ωB97X-D3(BJ) predicts that gaseous Mg(EtCp)⁺ (singlet, cation of: (ethylcyclopentadienyl)magnesium) has a Hirshfeld charge on the Mg atom of 0.86 e and a Hirshfeld charge on the ethylcyclopentadienyl ligand of 0.15 e.
ωB97X-D3(BJ) gives gaseous MgH(NH2)⁺ (doublet, cation of: amidohydridomagnesium) a Hirshfeld charge on the Mg atom of 0.83 e, a Hirshfeld charge on the lone H on the central Mg of -0.17 e, a Hirshfeld charge on the amido ligand of 0.34 e, a Hirshfeld spin population on the Mg atom of 0.04, a Hirshfeld spin population on the lone H on the central Mg of 0.00 and a Hirshfeld spin population on the amido ligand of 0.97.
ωB97X-D3(BJ) predicts that gaseous Mg(OMe)⁺ (singlet, cation of: methoxomagnesium) has a Hirshfeld charge on the Mg atom of 1.29 e and a Hirshfeld charge on the methoxo ligand of -0.29 e.
ωB97X-D3(BJ) predicts that gaseous MgMe⁻ (singlet, anion of: methylmagnesium) has a Hirshfeld charge on the Mg atom of -0.46 e and a Hirshfeld charge on the methyl ligand of -0.54 e.
ωB97X-D3(BJ) predicts that gaseous MgH(NMe2)⁻ (doublet, anion of: (dimethylamido)hydridomagnesium) has a Hirshfeld charge on the Mg atom of -0.09 e, a Hirshfeld charge on the lone H on the central Mg of -0.32 e, a Hirshfeld charge on the dimethylamido ligand of -0.60 e, a Hirshfeld spin population on the Mg atom of 0.83, a Hirshfeld spin population on the lone H on the central Mg of 0.06 and a Hirshfeld spin population on the dimethylamido ligand of 0.11.
ωB97X-D3(BJ) gives gaseous MgH(iPr) (name: hydrido(isopropyl)magnesium) a Hirshfeld charge on the Mg atom of 0.59 e, a Hirshfeld charge on the lone H on the central Mg of -0.26 e and a Hirshfeld charge on the isopropyl ligand of -0.33 e.
ωB97X-D3(BJ) predicts that gaseous MgMe2 (name: dimethylmagnesium) has a Hirshfeld charge on the Mg atom of 0.66 e and a Hirshfeld charge on each methyl ligand of -0.33 e.
ωB97X-D3(BJ) gives gaseous MgH(NEtMe)⁺ (doublet, cation of: (ethylmethylamido)hydridomagnesium) a Hirshfeld charge on the Mg atom of 0.69 e, a Hirshfeld charge on the lone H on the central Mg of -0.19 e, a Hirshfeld charge on the ethylmethylamido ligand of 0.51 e, a Hirshfeld spin population on the Mg atom of 0.03, a Hirshfeld spin population on the lone H on the central Mg of 0.00 and a Hirshfeld spin population on the ethylmethylamido ligand of 0.97.
ωB97X-D3(BJ) predicts that gaseous Mg(OH)(OMe) (name: hydroxo(methoxo)magnesium) has a Hirshfeld charge on the Mg atom of 0.80 e, a Hirshfeld charge on the hydroxo ligand of -0.39 e and a Hirshfeld charge on the methoxo ligand of -0.41 e.
ωB97X-D3(BJ) predicts that gaseous Mg(NMe2)(OH)⁺ (doublet, cation of: (dimethylamido)(hydroxo)magnesium) (remark: a structure keeps a stray imaginary mode) has a Hirshfeld charge on the Mg atom of 0.92 e, a Hirshfeld charge on the dimethylamido ligand of 0.42 e, a Hirshfeld charge on the hydroxo ligand of -0.34 e, a Hirshfeld spin population on the Mg atom of 0.03, a Hirshfeld spin population on the dimethylamido ligand of 0.97 and a Hirshfeld spin population on the hydroxo ligand of 0.00.
ωB97X-D3(BJ) gives gaseous MgCp2⁻ (doublet, anion of: bis(cyclopentadienyl)magnesium) (remark: the ion is at best metastable) a Hirshfeld charge on the Mg atom of 0.26 e, a least positive Hirshfeld charge on one cyclopentadienyl ligand of -0.63 e, a most positive Hirshfeld charge on one cyclopentadienyl ligand of -0.62 e, a Hirshfeld spin population on the Mg atom of 0.68 and a Hirshfeld spin population on each cyclopentadienyl ligand of 0.16.
ωB97X-D3(BJ) predicts that gaseous MgCp(NHMe)⁻ (doublet, anion of: (cyclopentadienyl)(methylamido)magnesium) (remark: the ion is at best metastable) has a Hirshfeld charge on the Mg atom of 0.07 e, a Hirshfeld charge on the cyclopentadienyl ligand of -0.56 e, a Hirshfeld charge on the methylamido ligand of -0.50 e, a Hirshfeld spin population on the Mg atom of 0.75, a Hirshfeld spin population on the cyclopentadienyl ligand of 0.16 and a Hirshfeld spin population on the methylamido ligand of 0.08.
ωB97X-D3(BJ) predicts that gaseous Mg(NH2)⁺ (singlet, cation of: amidomagnesium) has a Hirshfeld charge on the Mg atom of 1.21 e and a Hirshfeld charge on the amido ligand of -0.21 e.
ωB97X-D3(BJ) gives gaseous Mg(OH)(OEt)⁺ (doublet, cation of: ethoxo(hydroxo)magnesium) a Hirshfeld charge on the Mg atom of 0.97 e, a Hirshfeld charge on the hydroxo ligand of -0.34 e, a Hirshfeld charge on the ethoxo ligand of 0.37 e, a Hirshfeld spin population on the Mg atom of 0.02, a Hirshfeld spin population on the hydroxo ligand of 0.00 and a Hirshfeld spin population on the ethoxo ligand of 0.98.
ωB97X-D3(BJ) predicts that gaseous MgCl(NHMe)⁻ (doublet, anion of: chloro(methylamido)magnesium) has a Hirshfeld charge on the Mg atom of 0.01 e, a Hirshfeld charge on the Cl atom of -0.50 e, a Hirshfeld charge on the methylamido ligand of -0.50 e, a Hirshfeld spin population on the Mg atom of 0.89, a Hirshfeld spin population on the Cl atom of 0.05 and a Hirshfeld spin population on the methylamido ligand of 0.07.
ωB97X-D3(BJ) gives gaseous Mg(allyl) (name: (allyl)magnesium) a Hirshfeld charge on the Mg atom of 0.32 e, a Hirshfeld charge on the allyl ligand of -0.32 e, a Hirshfeld spin population on the Mg atom of 0.89 and a Hirshfeld spin population on the allyl ligand of 0.11.
ωB97X-D3(BJ) gives gaseous Mg(OAc)2⁻ (doublet, anion of: bis(acetato)magnesium) (remark: the ion is at best metastable) a Hirshfeld charge on the Mg atom of 0.05 e, a Hirshfeld charge on each acetato ligand of -0.53 e, a Hirshfeld spin population on the Mg atom of 0.84 and a Hirshfeld spin population on each acetato ligand of 0.08.
ωB97X-D3(BJ) predicts that gaseous MgH(NMe2)⁺ (doublet, cation of: (dimethylamido)hydridomagnesium) has a Hirshfeld charge on the Mg atom of 0.78 e, a Hirshfeld charge on the lone H on the central Mg of -0.18 e, a Hirshfeld charge on the dimethylamido ligand of 0.40 e, a Hirshfeld spin population on the Mg atom of 0.03, a Hirshfeld spin population on the lone H on the central Mg of 0.00 and a Hirshfeld spin population on the dimethylamido ligand of 0.97.